DFT results

| Formula | Space group | Method | Direct absorption edge (α = 1 μm⁻¹) [eV] | Calculated onset–gap separation (E_onset − E_gap) [eV] | Direct absorption edge (α = 10 μm⁻¹) [eV] | α at 589 nm (direct transitions only) [per μm] | Photovoltaic efficiency limit of a 0.5 μm film from direct optical transitions [%] |
|---|---|---|---|---|---|---|---|
| BaSrZr2O6 | Cmmm | r2SCAN shifted to the HSE06 gap | 5.11 | 0.41 | 5.64 | 0.00 | 0.0 |
| CaNpTiO6 | P-31c | r2SCAN shifted to the HSE06 gap | 4.69 | 1.09 | 4.86 | 0.00 | 0.1 |
| SiP2O7 | P-1 | r2SCAN shifted to the HSE06 gap | 9.20 | 1.18 | 9.67 | 0.00 | 0.0 |
| Cm(OH)2Cl | P21/m | r2SCAN shifted to the HSE06 gap | 6.57 | 0.17 | 6.82 | 0.00 | 0.0 |
| Li4MnNb2WO12 | P1 | r2SCAN+U shifted to the HSE06 gap | 3.34 | 0.13 | 3.55 | 0.00 | 2.0 |
| KSrCrBr6 | P-31c | r2SCAN+U+rVV10 shifted to the HSE06 gap | 3.33 | 0.07 | 3.72 | 0.00 | 2.1 |
| Ca(H2SO4)2(HSO4)2 | P-1 | r2SCAN+rVV10 shifted to the HSE06 gap | 9.13 | 1.05 | 9.71 | 0.00 | 0.0 |
| NpSCl | Pmmn | r2SCAN+rVV10 shifted to the HSE06 gap | 3.07 | 0.21 | 3.53 | 0.00 | 3.5 |
| C11H15BO3 | P-1 | r2SCAN+rVV10 shifted to the HSE06 gap | 4.86 | 0.45 | 4.98 | 0.00 | 0.0 |
| CsLiCoBr4 | P21/m | r2SCAN+U+rVV10 shifted to the HSE06 gap | 4.06 | 0.36 | 4.79 | 0.00 | 0.1 |
| Cs2US2Cl4 | C2/m | r2SCAN+rVV10 shifted to the HSE06 gap | 3.03 | 0.20 | 3.12 | 0.00 | 4.6 |
| CsZn2NpCl8 | R-3 | r2SCAN+rVV10 shifted to the HSE06 gap | 4.92 | 1.05 | 5.10 | 0.00 | 0.0 |
| Sr6TeSe3S2 | C2/m | r2SCAN+rVV10 shifted to the HSE06 gap | 3.44 | 0.66 | 3.68 | 0.00 | 3.2 |
| C8H10K2N2Zn | C2/c | r2SCAN+rVV10 shifted to the HSE06 gap | 6.31 | 0.22 | 6.44 | 0.00 | 0.0 |
| WAs2O8 | C2/m | r2SCAN+rVV10 shifted to the HSE06 gap | 4.50 | 0.37 | 5.18 | 0.00 | 0.0 |
| Cs3ThF7 | Cm | r2SCAN shifted to the HSE06 gap | 8.25 | 0.41 | 9.29 | 0.00 | 0.0 |
| C12H12N2O8U | P-1 | r2SCAN+rVV10 shifted to the HSE06 gap | 4.03 | 0.02 | 4.79 | 0.00 | 0.0 |
| C10H6N2O4 | P-1 | r2SCAN+rVV10 shifted to the HSE06 gap | 2.87 | 0.04 | 2.91 | 0.00 | 6.1 |
| RbNTeO3F4 | P-1 | r2SCAN shifted to the HSE06 gap | 5.49 | 0.07 | 6.23 | 0.00 | 0.0 |
| Na3CoF6 | P21/c | r2SCAN+U shifted to the HSE06 gap | 4.25 | 0.08 | 5.21 | 0.00 | 0.0 |
| Ba3Zn2(BO3)3F | Pnma | r2SCAN shifted to the HSE06 gap | 6.01 | 0.59 | 7.06 | 0.00 | 0.0 |
| beta-CdUO4 | - | r2SCAN shifted to the HSE06 gap | 4.02 | 0.16 | 4.44 | 0.00 | 0.0 |
| Ra3ZnGe2O8 | P-3m1 | r2SCAN shifted to the HSE06 gap | 4.92 | 0.27 | 5.52 | 0.00 | 0.0 |
| ScPuO5 | C2/c | r2SCAN shifted to the HSE06 gap | 2.97 | 0.09 | 3.16 | 0.00 | 4.8 |
| Cs6Bi4O9 | P-1 | r2SCAN shifted to the HSE06 gap | 3.60 | 0.11 | 4.24 | 0.00 | 1.0 |
| alpha-Zr2O(PO4)2 | - | r2SCAN shifted to the HSE06 gap | 6.32 | 0.28 | 6.45 | 0.00 | 0.0 |
| Sr2HgNpO6 | C2/m | r2SCAN shifted to the HSE06 gap | 3.29 | 0.54 | 3.79 | 0.00 | 2.9 |
| Lu2S2BrCl | Pmm2 | r2SCAN+rVV10 shifted to the HSE06 gap | 4.54 | 0.71 | 4.61 | 0.00 | 0.0 |
| Fr3Ca2I2Cl5 | I4/mmm | r2SCAN+rVV10 shifted to the HSE06 gap | 5.36 | 0.06 | 5.93 | 0.00 | 0.0 |
| RbPbBiBr6 | P-31c | r2SCAN shifted to the HSE06 gap + spin-orbit coupling | 3.05 | 0.10 | 3.25 | 0.00 | 4.1 |
| Ba12Cl5F19 | P-62m | r2SCAN shifted to the HSE06 gap | 7.93 | 0.48 | 8.48 | 0.00 | 0.0 |
| C24H22K2O12P4 | P-1 | r2SCAN+rVV10 shifted to the HSE06 gap | 3.93 | 0.01 | 3.96 | 0.00 | 0.1 |